r²SCAN+D3(BJ)-ATM run on CrVO4-type InVO4, Se at the vanadium position, 1 in 6 finished: total spin moment m_s of the cell = 1 μB, maximum atom-resolved spin moment = 0.246 μB
r²SCAN+D3(BJ)-ATM run on GaSe (space group P-6m2), Hf at the Ga position (site 1 of 2), 1 in 16 finished: total spin moment m_s of the cell = 1 μB, maximum atom-resolved spin moment = 0.335 μB
DFT-PBEsol run on K3NaFeCl6 (space group R-3c), Rb substituting for K, 1 in 12 finished: total spin moment m_s of the cell = 16 μB, maximum atom-resolved spin moment = 3.495 μB
DFT (r2SCAN) run on Zn2SiO4-V (space group Imma), Bi at the Si position, 1 in 4 finished: total spin moment m_s of the cell = 0.969 μB, maximum atom-resolved spin moment = 0.260 μB
DFT-PBEsol run on BaTiNiP2 (space group I-4m2), Al at the Ni position, 1 in 5 (remark: doubtful) finished: total spin moment m_s of the cell = 0.331 μB, maximum atom-resolved spin moment = 0.034 μB
DFT (r2SCAN) run on alpha-SrCN2 (space group Pnma), Se substituting for N (site 1 of 2), 1 in 16 finished: total spin moment m_s of the cell = 1 μB, maximum atom-resolved spin moment = 0.146 μB
mBEEF run on AgFeZr2F11 (space group C2/m), Lu substituting for Zr, 1 in 4 finished: total spin moment m_s of the cell = 9 μB, maximum atom-resolved spin moment = 4.089 μB
DFT (r2SCAN) run on Sr2CoReO6 (space group P21/c), Cl at the O position (site 1 of 3), 1 in 24 (remark: not the ground state; doubtful) finished: total spin moment m_s of the cell = 11 μB, maximum atom-resolved spin moment = 2.608 μB